DFT results

When MnCo3Al2Ga2 (P4/mmm) (P4/mmm order with 17% unlike pairs) is calculated with PBEsol+DMFT, the largest lasting moment of a d shell in the paramagnet is 2.301 μB and the largest instantaneous moment of a d shell is 2.820 μB.

We ran PBEsol+DMFT on Fe$_2$Pr$_2$O$_3$Se$_2$ (I4/mmm) (+1.5% equibiaxial strain in (001)) and found that its largest lasting moment of a d shell in the paramagnet is 3.759 μB and its largest instantaneous moment of a d shell is 3.795 μB.